With one-shot HSE06 on r2SCAN+rVV10 orbitals and geometries, we obtain for a free-standing (100) film of 6 cation layers cut from polar orthorhombic (Pca21) ZrO2 (polar axis c, 1×2 cell, bare, doped with 1 Be for Zr and 1 O vacancy per 51 Å² cell, dopants in the middle layers) (remark: not checked against measurements; the doped film is only metastable; includes a rearrangement of a face) an incorporation energy per Be dopant from wurtzite BeO, with monoclinic ZrO2 as by-product of 2.110 eV per Be.
With HSE06 hybrid DFT, we obtain for a Tc_Ti center in tetragonal strontium titanate (total magnetization (μB): 1 for q = +2, 2 for q = +1) (remark: the carrier changes its orbital on the way; depends on the cell's size; may include a distortion of the host itself; from an extrapolated curve; such barriers missed their lab check, and real ones can be far lower) a height of the crossing point above the initial-state minimum in the configuration coordinate diagram, electron capture at q = +2 of 0.25 eV and a ΔEb for hole capture, q = +1 (classical, from potential energy curves along the configuration coordinate) of 0.09 eV.
Calculations on an O atom (neighbours Ga at 1.83 Å (which has 3 O), Zn at 1.99 Å (4 O), Zn at 2.20 Å (5 O), Zn at 2.21 Å (5 O); 2.95 Å from the defect) at an O vacancy with one H 3.4 Å away (charge 0; as H on metal; the missing O was bonded to 1 Ga and 3 Zn; the metals nearest to the vacant site are Ga at 1.6 Å, Zn at 1.9 Å, Zn at 2.4 Å, Zn at 2.5 Å and Zn at 3.3 Å) in amorphous Ga-Zn oxide (Ga:Zn = 1:5) with HSE06 on r2SCAN geometries (remark: not checked against measurements; a learned potential made the glass; the structure isn't a minimum in HSE06; this form is never the stable one in HSE06) yield an isotropic hyperfine interaction constant of the ¹⁷O nucleus of -39.1 MHz, a principal ¹⁷O hyperfine coupling constant of smallest magnitude of -25.5 MHz, a principal ¹⁷O HFCC (middle in magnitude) of -26.0 MHz and a principal ¹⁷O hyperfine coupling constant of largest magnitude of -65.7 MHz.
Calculations on the Pt(111)/Pca2_1-Hf0.5Zr0.5O2(111)/Pt(111) junction in short circuit (6 cation planes thick, ordered alloy, fcc Pt strained to fit the film, abrupt single-domain model, polarization counted from cubic fluorite, with 1 O removed for each outermost cation at its top interface, at the top electrode) with TASK on r2SCAN+rVV10 geometries (remark: the same calculation in r2SCAN+rVV10 missed its lab check; an electrode reconstructed; includes any change in the interface's bonding) yield a ΔΦB for electrons (P away from electrode − P toward electrode) of 0.47 eV.
Calculations on ruthenium (Ru) [P6_3/mmc] (fully relaxed (11-20)[0001] shear deformation) with DFT (PBEsol) (remark: past the first instability in r2SCAN) yield a shear stress based on instantaneous area at a shear strain γ of 14% of 21.5 GPa, a shear stress based on instantaneous area at a shear strain γ of 17.5% of 22.5 GPa, a shear stress based on instantaneous area at a shear strain γ of 19.2% of 21.9 GPa and a shear stress based on instantaneous area at a shear strain γ of 21% of 20.4 GPa.
With r2SCAN meta-GGA, we obtain for cleavage along the (110) plane of zirconium nitride (ZrN) [Fm-3m] (zirconium and nitrogen in the top layer of each fracture surface, split between planes spaced 1.62 Å apart) (remark: r2SCAN probably overstates the clean faces' magnetism) an energy per unit area to pull the two half-crystals rigidly apart by 1.4 Å of 4.369 J m-2, an energy per unit area to pull the two half-crystals rigidly apart by 1.9 Å of 5.153 J m-2, an energy per unit area to pull the two half-crystals rigidly apart by 2.6 Å of 5.606 J m-2, an energy per unit area to pull the two half-crystals rigidly apart by 3.6 Å of 5.867 J m-2 and an unrelaxed W_sep at large separation of 6.004 J m-2.
With PBE0-D3(BJ)/SMD//B3LYP-D4, we obtain for the aqueous cleavage of the Si-N bond of Si(OPO(OH)2)(OH)2-NHSiH3 (a cluster model of nitride in phosphoric acid) by HF with H3PO4 (with 3 extra water molecules treated explicitly, 1 mol L⁻¹ preassembled etchant, via an associative pathway) (remark: this method missed its lab check; the change with temperature is unreliable; ωB97M-V's Si-N barriers are far below those from measured etch rates) a log10 of the Eyring rate constant per bond (s⁻¹) at 80 °C and 1 M preassociated etchant of 4.4 and a log10 of the Eyring rate constant per bond (s⁻¹) at 160 °C and 1 M preassociated etchant of 6.0.
With HSE06 hybrid DFT, we obtain for V_Si near the Al2O3/Si(001) interface (0.4 Å into the Si from interface 2, the lower (001) face of Si against Al2O3, at a site bonded to 2 O + 2 Si) (remark: one site in one model; one charge is only metastable; includes a wider rearrangement of the stack; the carrier is trapped on other atoms nearby; its rebonding leaves an atom further out short of a bond; not converged with the cell's size; this method missed its lab check; includes rebonding) a vertical (Franck–Condon) transition level from charge state +1 to 0, above EV of Si of 0.76 eV, an E(q = 0, geometry of q = +1) − E(q = 0, relaxed geometry) of 1.01 eV and a total mass-weighted displacement, +1/0 of 7.7 amu^½ Å.